When N_O near the a-Al2O3/a-InGaZn4O7 interface (2.3 Å from interface 1 in a-Al2O3, coordinated by 4 Al) is calculated with HSE06 (remark: one site in one model; the glass itself may hold the carrier; includes a wider rearrangement of the stack; not converged with the cell's size; this method missed its lab check), the +5/+4 CTL referenced to the VBM of amorphous InGaZn4O7 is 0.43 eV, the EC − Et (+5/+4, a-InGaZn4O7) is 2.04 eV, the +5/+4 CTL referenced to the VBM of amorphous Al2O3 is 0.41 eV and the EC − Et (+5/+4, a-Al2O3) is 5.03 eV.
We ran HSE06 on Ga_Hf near the a-HfO2/a-InGaZn4O7 interface (3.8 Å from interface 1 in a-HfO2, coordinated by 7 O) (remark: one site in one model; a metastable level; includes a wider rearrangement of the stack; involves a charge at which the stack's own anions bond to each other; not converged with the cell's size; its depth differs with its charge; this method missed its lab check) and found that its +1/0 CTL referenced to the VBM of amorphous InGaZn4O7 is 2.05 eV, its EC − Et (+1/0, a-InGaZn4O7) is 0.43 eV, its +1/0 CTL referenced to the VBM of amorphous HfO2 is 1.86 eV and its EC − Et (+1/0, a-HfO2) is 3.69 eV.